First-principles data

1. wolframite-type ZnWO4: mBEEF computed band gap Eg 3.31 eV
2. tetragonal Cs3WO8 (No. 121): PET-OMat-S (machine-learned potential) K0 23 GPa
3. tetragonal WSe3 (No. 127): DFT (PBEsol) calculated density 4.948 g cm⁻³, mean nearest-neighbor separation 2.297 Å, lattice parameter a 11.97 Å, lattice parameter c 3.943 Å, average distance from the Se site to its first coordination shell 2.842 Å
4. tetragonal KLaSn2O6 (No. 121): r2SCAN meta-GGA conduction-band effective mass 0.33 mₑ